DFT results

Crystal; Symmetry; System; Functional; Remark; Result
hydroxylated monoclinic HfO2(-111) slab carrying 2.3 bridging and 2.3 terminal OH groups per square nanometer; -; "band of the bend of OH bonded to two Hf (mixed with the symmetric Hf-O stretch of OH bonded to two Hf; antisymmetric Hf-O stretch of O bonded to four Hf; the 7th highest in wavenumber of 7 such; one mode per cell) at the reacting site before the step O-H* + O-Hf(OH)3* → (O)2Hf(OH)2* + H2O (earlier: HfCl4 binds at O-H and loses Cl as HCl, then H2O replaces the grafted group's Cl with OH, releasing HCl (three times)), 1.3 nm² per periodic cell"; r2SCAN+rVV10; "not checked against measurements; less sure, as it couples to atoms that were held"; IR intensity per cell with the field normal to the surface 0.6 km/mol
Al2Au; Fm-3m, no. 225; bound S–vacancy pair, with the vacancy on the Al site,, S coordinated by 4 Au and 6 Al; r2SCAN; -; "shortest S-Au interatomic distance 2.66 Å; shortest S-Al interatomic distance 3.09 Å; off-center displacement of S from the vacancy at the nearest ideal Al site 0.00 Å"